Calculated properties

| Compound | Space group | Functional | Energy separation between the highest and second-highest valence bands at the VBM k-point [eV] | Minimum CB to CB+1 separation ΔE_min around the CBM [eV] | Minimum energy spacing between the highest and second-highest valence bands near the band edge [eV] | Absolute CBM offset between spin channels [eV] | abs(E_v↑ − E_v↓) [eV] |
|---|---|---|---|---|---|---|---|
| Cd5Te4Cl2 | R3m, rhombohedral | r2SCAN+rVV10 | 0.00 | 0.94 | 0.00 | 0.00 | 0.00 |
| TlCuMnSe2 | I-4m2, tetragonal | r2SCAN | 0.14 | 0.11 | 0.09 | 0.00 | 0.00 |